formula	functional	remark	log10 of the forward rate coefficient in s⁻¹ at 200 °C	log10 of the forward rate coefficient in s⁻¹ at 300 °C	log10 of the forward rate coefficient in s⁻¹ at 400 °C	log10 of the reverse rate coefficient in s⁻¹ per surface site at 300 °C, for unit coverages of the reacting species
dissociation step *MoN(CO) → *MoN + *CO on the (110) facet of Mo	harmonic transition-state theory on rev-vdW-DF2	this method missed its lab check on barriers; the saddle is mainly another motion than the bond's breaking	7.3	8.2	8.9	12.7
decomposition step of surface-bound cyclic CH(O)CHCHCHCHCH to cyclic CCHCH(O)CHCHCH plus adsorbed H on Ru(0001)	harmonic transition-state theory on optB88-vdW//rev-vdW-DF2	the same calculation in rev-vdW-DF2 missed its lab check on barriers	5.0	6.5	7.5	8.7